First-principles data

* amorphous InGaZnO4 of low density (5.53 g/cm³), O atom (bonded to 1 In, 1 Ga and 2 Zn; 3.29 Å from the defect) at interstitial H (charge +1; as a hydroxyl; nearest metals Zn at 2.3 Å, Ga at 2.4 Å, Zn at 2.8 Å, Zn at 2.9 Å and Zn at 3.1 Å): LAK on r2SCAN geometries (remark: such values missed their lab check; a learned potential made the glass; the sign means little, as η is near 1) quadrupole coupling C_Q of ¹⁷O 2.43 MHz